[r2SCAN] SrAg4Al4 (space group I4/m): lightness (L*) = 84, color coordinate a* = -2, b* value = 2, chroma (C*ab) = 3